Simulation summary

## tetragonal BaCaMg₂Ni [No. 123]
r²SCAN results
magnetisation: 0.059 T
spin polarisation at Fermi level: 11 %

## hexagonal Ti₄AuGaC₂ [No. 187]
r²SCAN results
magnetisation: 0.041 T
spin polarisation at Fermi level: -14 %

## monoclinic Ni₂MnGa [No. 12]
r²SCAN results
magnetisation: 1.12 T
spin polarisation at Fermi level: 13 %
lab value: Ni2MnGa (Heusler, Fm-3m): saturation magnetisation = 0.603 T (290 K)

## rhombohedral CsBe₂UF₈ [No. 155]
r2SCAN+U results
magnetisation: 0.17 T

## monoclinic K₄PdPtAs₂ [No. 12]
r2SCAN+rVV10 results
magnetisation: 0.056 T
spin polarisation at Fermi level: -41 %

## triclinic CaV₂(P₂O₇)₂ [No. 2]
r2SCAN+U results
magnetisation: 0.18 T

## triclinic C₇H₄CuN₄O₃ [No. 2]
r2SCAN+rVV10 results
magnetisation: 0.058 T

## tetragonal FePd₁₂Sb₃ [No. 123]
r²SCAN results
magnetisation: 0.19 T
spin polarisation at Fermi level: -39 %

## tetragonal TaNbCrFe [No. 99]
r²SCAN results
magnetisation: 0.21 T
spin polarisation at Fermi level: 6 %

## hexagonal Cr₄ZnGaC₂ [No. 187]
r²SCAN results
magnetisation: 0.058 T
spin polarisation at Fermi level: 34 %

## cubic Li₄CeCu₃F₁₂ [No. 204]
r2SCAN+U results
magnetisation: 0.17 T
spin polarisation at Fermi level: -100 %

## orthorhombic Cs₂Np₂S₅ [No. 64]
r2SCAN+rVV10 results
magnetisation: 0.28 T